First-principles data

Task: estimate the RPBE//r2SCAN+rVV10 result for the ligand transfer F* + TaCl5 → Cl* + TaFCl4, which hands Cl to a top Zn atom (originally bonded to 4 F and 1 O) on fluorinated (10-10) facet of wurtzite-phase ZnO carrying 11.9 F per square nanometre (1.34 nm² surface cell) (remark: r2SCAN+rVV10 missed its lab check on barriers; a higher saddle may lie on the way; a lower path may exist; the surface is metastable, as it has a lower form).
Answer: energy barrier from the adsorbed state -0.04 eV, ΔETS (relative to the separated reactants) 0.00 eV and backward barrier from the adsorbed product state 0.16 eV

Task: estimate the ωB97X-D3(BJ) result for the reactant complex of the gas-phase ligand exchange Ti(N(CH3)2)2Cl2 + BH3 → TiH(N(CH3)2)2Cl + BH2Cl (singlet spin state).
Answer: S − ΣS(free reactants) at 298 K, 1 bar -137.5 J/(mol K) and Hirshfeld partial charge summed over the first reactant's atoms 0.29 e

Q: What does r2SCAN+rVV10//rev-vdW-DF2 give for Hf(CpH)(NH2)Cl2 adsorbed on Hf/N-terminated HfN(100) (remark: the same calculation in rev-vdW-DF2 missed its lab check)?
A: The formation energy with Hf(s), CH4(g), HCl(g), NH3(g) and H2(g) as reference species is -2.41 eV.

Task: estimate the HSE06 ΔSCF on r2SCAN geometries result for Ge on Ga's site next to Zn on Ga's site in β-Ga2O3 (C2/m) (charge 0, on the Ga site with 4 O at 1.84 to 1.87 Å, atom: O with 1 Ge at 1.74 Å, 1 Ga at 1.94 Å and 1 Zn at 1.97 Å, 1.7 Å from the defect) (remark: such values missed their lab check).
Answer: O 1s core-level shift relative to the same site in the perfect crystal 0.16 eV and O 1s core-level shift with respect to the site-averaged pristine bulk value 0.29 eV

Task: estimate the DD-PBE0 on HSE06 geometries result for Zr on Al's site next to Zr on Al's site in wurtzite AlN (P63mc) (charge -1, spin 1/2, about Cs symmetry, nucleus: Al with 4 N at 1.87 to 1.89 Å, 2.82 Å from the atom with the most spin, mean of 2 alike).
Answer: ²⁷Al quadrupolar coupling constant -3.39 MHz and ∫(ρ↑ − ρ↓) dV over the atom's Voronoi cell 0.047 electrons

Task: estimate the r2SCAN-D4//ωB97X-D3(BJ) result for the BBr3···(CH3)2NNH2 precursor complex on the gas-phase protolysis pathway to BBr2NHN(CH3)2 + HBr (singlet spin state) (remark: not checked against measurements).
Answer: enthalpy relative to the separated reactants at 298 K -134.9 kJ mol⁻¹

Q: What does r2SCAN+rVV10 give for a Ge dangling bond (backed by two Ge and one O) near the interface of GeO2 on Ge(001) (0.9 Å into the Ge from interface 1, total charge 0, reaction: Ge-H + NH3 → Ge-NH2 + H2) (remark: one path at one site in one model; the bonds that change differ from those named; an end point may not be fully relaxed; may include a change elsewhere in the stack; more than one step, with one saddle converged; the path dips below its start; not checked against measurements)?
A: The ETS − EIS is 1.38 eV.

Task: estimate the DFT-PBEsol result for Zr adatom (single, isolated) on monolayer h-BN (remark: the same calculation in r2SCAN+rVV10 missed its lab check on barriers; a closer site of lower spin may have been missed).
Answer: Ea for hopping along the fast-diffusion direction 0.339 eV

Q: What does ωB97X-D3(BJ) give for the transition state of the gas-phase abstraction Cu(P(CH3)3)(acac) + OH → Cu(CH3C(O)CHC(CH2)O)(P(CH3)3) + H2O (doublet path; acac: acetylacetonate)?
A: The magnitude of the imaginary wavenumber is 1329 cm^-1, the length of the extra carbon-oxygen bond connecting the two reaction partners is 2.48 Å, the Mayer bond order of the extra carbon–oxygen bond connecting the two reactant fragments is 0.13, the Hirshfeld partial charge summed over the first reactant's atoms is 0.14 e and the total spin population on the atoms of the first reactant is 0.40.

Q: What does HISS give for the N-decorated V_O near the interface between the (001) face of monoclinic HfO2 and amorphous SiO2 (distance to interface 2 = 0.5 Å, in m-HfO2) (remark: one site in one model; includes a wider rearrangement of the stack; not checked against measurements)?
A: The passivation reaction energy (negative if exothermic) exchanging atoms with N2 molecules (Fermi level at mid-gap of monoclinic HfO2) is -0.45 eV and the passivation reaction energy (negative if exothermic) from NH3, releasing 3/2 H2 (Fermi level at mid-gap of monoclinic HfO2) is 0.78 eV.

Q: What does rev-vdW-DF2 give for the band of the wag of NH2 bonded to Hf and Si (the lower in wavenumber of 2 such; one mode per cell) at the reacting site after the step N-H* + N-Hf(NH2)3* → (N)2Hf(NH2)2* + NH3 (earlier: HfCl4 binds at N-H and loses Cl as HCl, then NH3 replaces the grafted group's Cl with NH2, releasing HCl (three times)) on β-Si3N4(0001) with 6.0 NH2 and 6.0 NH per nm² (1.5 nm² cell) (remark: not checked against measurements; the product may have lower forms; less sure, as it couples to atoms that were held)?
A: The per-cell infrared absorption intensity for light polarized normal to the surface is 18 km/mol.

Q: What does r2SCAN+rVV10 give for a surface W atom (bonded to H and 10 W; level with the adsorbate-free surface's top heavy atom) beside intact adsorbed ZnEt2 on uncovered (110) face of tungsten (0.88 nm⁻² coverage) (remark: at best metastable, as a reacted form is lower)?
A: The bonded W–H distance is 2.17 Å, the shortest W–W bond length is 2.69 Å and the longest W–W bond is 3.21 Å.